Computed values

When CdZn2Sb2 (P-3m1) is calculated with DFT (PBEsol), the density of states within about 0.2 eV of the Fermi level is 0.262 states/eV per atom, the Drude plasma energy (mean over directions) is 4.789 eV, the Drude plasma energy (in the basal plane) is 4.994 eV, the Drude plasma energy (along c) is 4.349 eV, the resistivity times mean free path, ρλ (mean over directions) is 20.04 10⁻¹⁶ Ω m² and the resistivity times mean free path, ρλ (in the basal plane) is 18.46 10⁻¹⁶ Ω m².